Compound	Symmetry	Case	Method	Remark	Result
Be4FeSi	#216	-	BEEF-vdW	without LO-TO splitting	top optical phonon 943 cm-1
Sc5AgSeS7	#160	-	PBEsol	-	theoretical band gap 1.3 eV
TiWAlC	#164	on the lattice of TiCrAlC	r2SCAN	-	mean distance to the nearest neighbour 2.225 Å; mean distance from the W site to its 3 nearest neighbours 2.096 Å
GaAl6Sb4As3	#160	-1.5% biaxial strain in the (0001) plane	PBEsol	-	volume 26 Å³/atom
Sr2Mg2SiGe	#51	-	r2SCAN	-	density 3.455 g/cm³; mean distance to the nearest neighbour 2.978 Å
CsTaAs2O8	#12	+1% biaxial strain in the (010) plane, other dimensions held	HSE06	-	mean distance to the nearest neighbour 1.827 Å; shortest distance from As to its first shell of neighbours 1.632 Å; longest distance from As to its first shell of neighbours 1.706 Å
W2GaC	#160	on the lattice of Nb2GaC	r2SCAN	-	mean distance to the nearest neighbour 2.329 Å; mean distance from the W site to its 3 nearest neighbours 2.155 Å
In4N3P	#8	+1.6% biaxial strain in the (001) plane	r2SCAN	-	longest distance from P to its first shell of neighbours 2.490 Å; strain normal to the (001) plane -1.430 %